Computed values

| Crystal | Symmetry | Case | Method | Remark | Energy of formation [eV per atom] |
|---|---|---|---|---|---|
| Ti6GaC | R-3 | - | MACE-MPA-0 (machine-learned potential) | - | -0.36 |
| TaAl2 | Cmcm | - | TM | doubtful: it includes the strain energy of another functional's geometry | -0.26 |
| KSrTi$_2$O$_6$ | P4/mmm | - | DFT-HSE06 | - | -2.72 |
| Ga3AlN3As | Pm | - | DFT-PBEsol | - | -0.44 |
| HgZn$_4$SSe$_4$ | I-4m2 | - | DFT-r2SCAN | - | -0.74 |
| Sc$_8$Zr$_2$MgZn | I4/mmm | - | r²SCAN+SOC | - | -0.04 |
| K3Au2I | P4/mmm | - | WC | - | -0.60 |
| CaH$_4$O$_2$BrCl | Cm | - | DFT-PBEsol | - | -1.53 |
| CuAlSTe | I212121 | - | DFT-r2SCAN | - | -0.64 |
| ZnCAs$_2$ | R-3m | - | PET-MAD-S 1.6 (machine-learned potential) | - | 0.74 |
| AgAlGeSe4 | I-4 | - | DFT-r2SCAN | - | -0.56 |
| Pb$_4$CdS$_3$Se$_2$ | I4mm | - | DFT (LDA) | - | -0.55 |
| SrMg$_2$AsP | P3m1 | 1/1 superlattice | DFT-r2SCAN | - | -1.15 |
| BaAuZn$_2$ | R3m | - | DFT-r2SCAN | - | -0.43 |
| HfAuAl | F-43m | - | LAK | - | -0.51 |
| K$_4$Li$_4$Te$_3$Se | Pm | - | DFT-HSE06 | - | -1.19 |
| Ge$_2$Bi$_2$S$_5$ | R3m | - | r²SCAN+rVV10 | - | -0.34 |
| Ga3AlN2As2 | Cmm2 | - | PET-OMAD-S (machine-learned potential) | - | -0.28 |
| WRh3 | P63/mmc | - | DFT (LDA) | - | -0.31 |
| NiAl4Ge | P4/mmm | - | PET-OMat-S (machine-learned potential) | - | -0.24 |
| Hg$_3$TeS$_2$ | C2 | - | r²SCAN+rVV10 | - | -0.22 |
| In$_3$Al$_3$P$_5$As | Cm | - | DFT-r2SCAN | - | -0.53 |
| InGeCrF$_6$ | P3 | - | TM | doubtful: it includes the strain energy of another functional's geometry | -2.28 |
| HfV$_2$WN$_4$ | Pmm2 | - | SevenNet-0 (machine-learned potential) | doubtful: it relaxed to a cell whose proportions differ from the given one's by over 8% | -0.99 |
| K$_4$Ca$_4$Bi$_3$As | I4mm | - | r²SCAN+SOC | doubtful: it includes the strain energy of another functional's geometry | -0.90 |
| Ba2VO4 | I4/mmm | - | DFT-PBEsol | - | -2.78 |
| B$_3$P$_2$N | Cmcm | - | rVV10 | - | -0.34 |
| monoclinic Ga2SeTeS | No. 9 | - | BLYP | doubtful: it includes the strain energy of another functional's geometry | -0.48 |
| CaScAu$_2$Pb$_2$ | P-3m1 | - | PET-OMat-S (machine-learned potential) | - | -0.49 |
| MgZn$_3$W$_4$O$_{16}$ | P2 | - | DFT-r2SCAN | - | -2.27 |
| Sc$_2$GaN$_3$ | P2$_1$/m | - | DFT (LDA) | doubtful: it includes the strain energy of another functional's geometry | -1.64 |
| LaCo2SiGe | I4mm | - | DFT-HSE06 | - | -0.50 |